formula & space group & system & method & remark & result \\
\hline
GaN(0001) surface with hydrogen adatoms & - & reaction Mg(C5H5)2(g) + H* → MgC5H5* + C5H6(g) (exchange with a surface group; the molecule's C atom bonds to the surface group's H atom, and the rest of the molecule stays on the surface) at a surface Ga atom, 3/4 ML H, 1.05 nm² supercell & r2SCAN+rVV10 & not checked against measurements; other bonds change too & adsorption energy before reaction (negative if bound) -1.06 eV; reaction energy (from the separated reactants to the separated products) 1.02 eV; reaction energy (from the separated reactants to the adsorbed products, before desorption) 0.22 eV; desorption energy of the gaseous product 0.80 eV \\
CuAl2 & I4/mcm & randomly placed interstitial H atoms, 6.2 per 100 lattice sites & DFT (PBEsol) & - & density of states at the Fermi level 0.30 states/(eV atom) \\
NO* dissociation to N* and O* on the Si-terminated Mo3Si(110) surface & - & - & harmonic transition-state theory on r2SCAN+rVV10//rev-vdW-DF2 & the same calculation in rev-vdW-DF2 missed its lab check on barriers; the saddle has no imaginary mode on a rigid slab & log10 of the forward rate constant in s⁻¹ (200 °C) 10.1; log10 of the forward rate constant in s⁻¹ (300 °C) 10.4; log10 of the forward rate constant in s⁻¹ (400 °C) 10.6; log10 of the backward rate constant in s⁻¹ (300 °C, per site at unit coverages) -8.3 \\
bixbyite In2O3 & Ia-3 & vacancy of In, in its lowest form at each charge & DFT (r2SCAN) & not checked against measurements & relaxation volume (charge -3, Fermi level at the valence band top) 8.4 Å³; relaxation volume (charge -3, Fermi level at the conduction band bottom) -7.8 Å³; slope of the formation energy with tensile biaxial strain in the (001) plane (charge -3, Fermi level at the valence band top) -89 meV/%; slope of the formation energy with tensile strain under uniaxial stress along [110] (charge -3, Fermi level at the valence band top, minimum over orientations) -59 meV/%; slope of the formation energy with tensile strain under uniaxial stress along [110] (charge -3, Fermi level at the valence band top, maximum over orientations) -1 meV/% \\
amorphous 3:1:1 indium-gallium-zinc oxide & - & O atom (bonded to 1 In, 1 Ga and 1 Zn at 1.83 to 2.10 Å), no defects, quench #1 & DFT (r2SCAN) & such values missed their lab check; a learned potential made the glass & quadrupole coupling C_Q of ¹⁷O 4.34 MHz; field-gradient asymmetry η 0.61 \\
amorphous 2:1:2 indium-gallium-zinc oxide & - & O atom (bonded to 2 In and 1 Zn; 3.43 Å from the defect) at interstitial H (charge -1; as a hydroxyl; nearest metals In at 2.6 Å, In at 2.6 Å, Zn at 2.7 Å, Zn at 2.8 Å and Zn at 3.0 Å) & DFT (r2SCAN) & not checked against measurements; a learned potential made the glass; it may ionize in a larger cell; metals trap two of the electrons, and in HSE06 such forms are almost never as stable as charge +1; includes a lasting rearrangement of the glass; without the cell's charged background, about 0.2 eV higher per unit of positive charge; with the core hole its sign may differ & initial-state O 1s binding-energy shift (relative to its element's mean in the defect-free film) -0.27 eV; initial-state O 1s binding-energy shift (relative to the same atom without the defect) 0.11 eV \\
rutile TiO2 with 1 Sr for Ti and 2 Ta for Ti in 8 formula units & - & lowest arrangement found, stress-free, space group Cm, the ideal rutile cell's axes a ≤ b, single domain at 0 K and fixed strain & DFT (LDA) & the same calculation in r2SCAN+rVV10 missed its lab check; the cell is polar, so this may be a frozen ferroelectric's response; undoped rutile TiO2 comes out much too soft & lowest principal static permittivity 19.1; middle principal static permittivity 45.1; highest principal static permittivity 65.9 \\
lone Ru adatom on 1.5% biaxially compressed Ti(0001) & - & - & transition-state theory on RPBE with PBEsol's prefactor & not checked against measurements & rate per path of hopping in the easiest direction (25 °C) 7.2e+07 s⁻¹; rate per path of hopping in the easiest direction (100 °C) 5.8e+08 s⁻¹; rate per path of hopping in the easiest direction (250 °C) 6.3e+09 s⁻¹; rate per path of hopping in the easiest direction (400 °C) 2.3e+10 s⁻¹ \\
amorphous Ga-Zn oxide (Ga:Zn = 1:2) & - & O atom (bonded to 3 Zn at 1.88 to 1.90 Å), defect-free, quenched sample 1 & HSE06 on r2SCAN geometries & such values missed their lab check; a learned potential made the glass & quadrupole coupling C_Q of ¹⁷O 4.09 MHz \\
3C-SiC & - & substitutional nitrogen on the carbon site, charge state +1 & hybrid DFT (HSE06) & - & on-site force constant of N (in any direction) 19.4 eV/Å² \\
isolated system of one neutral neon atom and one neutral niobium atom & - & ΔE = E_pair − ΣE_atom, lowest electronic state identified & scalar-relativistic PBE0 & not checked against measurements & interaction energy (1.8 Å apart) 2.079 eV; interaction energy (2 Å apart) 0.807 eV; interaction energy (2.2 Å apart) 0.336 eV; interaction energy (2.4 Å apart) 0.163 eV; interaction energy (2.6 Å apart) 0.093 eV \\
MoI2(a) + H(a) → MoI(a) + HI(a) on tetragonal MoSi2(112) (Si-terminated) & - & - & r2SCAN+rVV10//rev-vdW-DF2 & this method puts whole depositions too far uphill & reaction energy (each species adsorbed separately) 2.20 eV \\
ordered Sc0.125Al0.875N & Cm & substitutional silicon on the nitrogen site, atomically ordered alloy, substitution at the 2a Wyckoff site, 4 neighbouring Al atoms, average site–Al distance 1.94 Å & DD-RSH-CAM & - & distance from the Si atom to its nearest neighbour, N (charge +7) 1.66 Å; displacement of the Si atom from the lattice site (charge +7) 2.41 Å; distance from the Si atom to its nearest neighbour, N (charge +5) 1.76 Å; displacement of the Si atom from the lattice site (charge +5) 1.54 Å; distance from the Si atom to its nearest neighbour, Al (charge +1) 2.34 Å; displacement of the Si atom from the lattice site (charge +1) 0.18 Å \\
Si3N4 & P6_3/m & beta-Si3N4 structure type, under isotropic tensile stress & DFT (r2SCAN) & - & distance between the Si-N neighbours that the load stretches most (at 10% mean linear strain) 1.912 Å; distance between the Si-N neighbours that the load stretches most (at 12% mean linear strain) 1.954 Å; distance between the Si-N neighbours that the load stretches most (at 13% mean linear strain) 2.011 Å; distance between the Si-N neighbours that the load stretches most (at 13.5% mean linear strain) 2.052 Å \\
gas-phase reaction ZrCp2Me2 + NH3 → ZrCp2Me(NH2) + CH4 & - & - & r2SCAN-D4//PBE0-D3(BJ) & not checked against measurements; the barrier from the reactants' complex may be much higher & activation enthalpy at 298 K (one step, from separated reactants) 58.3 kJ/mol \\
wet-etch reaction in which aqueous OH⁻ breaks the Si-Si bond of silicon modeled as a Si(SiH3)2(OH)-SiH3 cluster & - & 3 additional explicit water molecules, 1 M etchant, associative mechanism & DLPNO-CCSD(T)/CBS//B3LYP-D4 plus ωB97M-V/SMD solvation & this method missed its lab check; the change with temperature is unreliable & log10 of the Eyring rate per bond in s⁻¹ (80 °C, 1 mol/L of etchant) 3.5 \\
decomposition of adsorbed Si(CH3)3 to adsorbed Si(CH3)2 and adsorbed CH3 on the Ir(111) surface & - & - & optB88-vdW//rev-vdW-DF2 & the same calculation in rev-vdW-DF2 missed its lab check & activation barrier from the adsorbed reactant 0.39 eV \\
the reactant complex of the gas-phase abstraction MoO2Br2 + CH3 → MoO2Br + CH3Br & - & doublet & r2SCAN-D4//ωB97X-D3(BJ) & not checked against measurements & enthalpy at 298 K relative to the separated reactants -6.1 kJ/mol \\
N_Ni defect 4.3 Å beneath the Al-terminated (100) surface of NiAl & - & nitrogen relaxes away from the ideal site & rev-vdW-DF2 & - & height of N above the clean surface's top atoms -2.81 Å; displacement of N from the lattice site 1.49 Å; distance from N to the nearest Al 1.95 Å; distance from N to the nearest Ni 2.00 Å; Bader charge of N -2.19 e; largest displacement of a host atom 0.55 Å \\
amorphous In-Zn-O with In:Zn = 1:1 & - & random atom, pristine & r2SCAN ΔSCF & not checked against measurements; a learned potential made the glass & core-level O 1s binding-energy shift (relative to its element's mean in the defect-free film, mean over the 4 sites where it's bonded to 4 In) -0.15 eV; core-level O 1s binding-energy shift (relative to its element's mean in the defect-free film, mean over the 4 sites where it's bonded to 1 In and 3 Zn) -0.04 eV; core-level Zn 2p binding-energy shift (relative to its element's mean in the defect-free film, mean over 8 sites) 0.06 eV; core-level Zn 2p binding-energy shift (relative to its element's mean in the defect-free film, lowest of 8 sites) -0.31 eV; core-level Zn 2p binding-energy shift (relative to its element's mean in the defect-free film, highest of 8 sites) 0.32 eV; scatter (1σ) of the core-level Zn 2p binding-energy shift (over 8 sites) 0.22 eV \\
clean RuAl(110) & - & surface Ru atom (bonded to H, 6 Al and 4 Ru; level with the adsorbate-free surface's top heavy atom; one of 3 alike) beside reacted SiH3(NEt2) (split into C4H11NSi (on Al and Ru) and 2 × H (on Ru)), adsorption density 1.00 nm⁻² & r2SCAN on r2SCAN+rVV10 geometries & other products may be lower & Bader charge of Ru (ground state) -1.67 e; Bader charge of Ru (with the core hole, counting its charge) -1.52 e; range of the initial-state Ru 3d5/2 shifts over the like atoms (highest less lowest) 0.10 eV \\
short-circuited CoSi2(001)/HfO2(001)/CoSi2(001) capacitor with a ferroelectric Pca2_1 film and Si-terminated electrodes & - & 8-cation-plane slab, CoSi2 in the fluorite structure epitaxially strained to the slab, atomically abrupt contacts, no domain walls, zero of polarization at cubic fluorite & TASK on r2SCAN+rVV10 geometries & not checked against measurements; the electrode is strained by up to 5.6% & out-of-plane electric field in the film (negative if it opposes the polarization) -0.4 MV/cm \\
layered hexagonal (held flat) Al0.75Sc0.25N with Ga on 16.7% of the cation sites & - & clamped to the wurtzite phase's (0001) plane at +2% biaxial strain, one quasi-random Al28Sc12Ga8N48 cell & DFT (LDA) & not checked against measurements & energy relative to the wurtzite film 169.7 meV per formula unit \\
diamond cubic Si & Fd-3m & gold substitutional paired with a nitrogen substitutional, charge 0, spin 1, about C3v symmetry, nucleus: Si with 3 Si at 2.34 Å and 1 Au at 2.41 Å, 2.41 Å from the atom with the most spin, mean of 3 alike & hybrid DFT (HSE06) & the ground state is unsure; the isotropic part lacks core polarization & principal ²⁹Si hyperfine value (smallest in size) -34.9 MHz; principal ²⁹Si hyperfine value (middle in size) -35.0 MHz; principal ²⁹Si hyperfine value (largest in size) -81.4 MHz \\
amorphous 5:1:3 indium-gallium-zinc oxide & - & O atom (neighbours Ga at 1.84 Å (which has 4 O), Zn at 1.94 Å (4 O), In at 2.08 Å (5 O); 3.46 Å from the defect) at an O vacancy (charge +2; the missing O was bonded to 3 In and 1 Zn; nearest metals Zn at 2.1 Å, In at 2.5 Å, In at 2.8 Å, In at 2.9 Å and Zn at 3.2 Å), broadening = 1 eV, energy calibrated to expt. ZnO peak & r2SCAN with a full core hole & such values missed their lab check; a learned potential made the glass; includes a lasting rearrangement of the glass & onset of the O K-edge absorption (where the cross-section reaches 0.25 Mb) 532.24 eV; centroid of the O K-edge absorption (over 528 to 548 eV) 538.43 eV; peak energy of the O K-edge absorption (1st of 2 peaks) 535.2 eV; peak energy of the O K-edge absorption (2nd of 2 peaks) 544.4 eV \\
fragmentation pathway [SiOI2]⁺ → SiOI + [I]⁺ (gas phase) & - & - & ωB97M-V//ωB97X-D3(BJ) & not checked against measurements & dissociation energy at 0 K 3.05 eV \\
Al in place of Hf paired with a vacancy of O at the 180° domain wall on (010) in polar orthorhombic (Pca21) HfO2 & - & with the tetragonal pattern reversed and the polar layers in register, which is locally Pbca, charge +1, defect at (0, 0, 0) and (0.25, -0.25, 0.25) of the non-polar parent's cell, 3-fold O site, one defect per 53 Å² of wall & PBEsol on r2SCAN+rVV10 geometries & not checked against measurements; uncorrected for its images' field, which can attract the wall & binding energy to the wall (positive if they attract) -0.003 eV; size of its energy difference between the two domains 0.272 eV \\
GaAs & F-43m & under a constant hydrostatic tension of 2 GPa, in shear on (111) along [11-2], other stresses relaxed, stress and strain counted from the hydrostatic state & DFT (r2SCAN) & - & strain enthalpy (at 42% shear strain) 301.8 meV/atom; strain enthalpy (at 45.5% shear strain) 336.8 meV/atom; strain enthalpy (at 49% shear strain) 370.8 meV/atom; strain enthalpy (at 52.5% shear strain) 403.9 meV/atom \\
Rh & Fm-3m & coherent twin boundary on (111), under 2% tensile biaxial strain in the plane & DFT (r2SCAN) & rough & expansion normal to the fault -0.01 Å \\
N_O defect in a-Ga-Zn-O (Ga/Zn = 2/1) & - & at the position of a host O atom formerly bound to Ga (1.89 Å), Ga (1.93 Å) and Ga (1.96 Å) & HISS & a learned potential made the glass; not checked against measurements, and a related check on crystals missed; one site in one model; includes a lasting rearrangement of the glass & transition level below conduction band (+1/-1) 1.99 eV; transition level above valence band (+1/-1) 1.71 eV \\
Ruddlesden-Popper Sr5Ti4O13 & - & (001) film at +3% biaxial strain, space group Cmc21, the ideal Ruddlesden-Popper cell's axes a ≤ b & PBEsol on r2SCAN+rVV10 geometries & not checked against measurements & mean Born effective charge of O along a -2.79 e; mean Born effective charge of O along b -2.79 e; mean Born effective charge of O along c -2.94 e \\
second intermediate in the aqueous cleavage of the Si-Si bond of Si(OH)3-SiH3 (a cluster model of silicon) by F⁻ & - & 3 further explicit waters, etchant at 1 mol/L, associative path; at this point: with the bond broken and a new group on the center & ωB97M-V/SMD//B3LYP-D4 & - & intrinsic atomic orbital charge on the central Si 1.98 e; intrinsic atomic orbital charge on the leaving Si -0.23 e; Si-F Wiberg bond order (new bond) 0.60 \\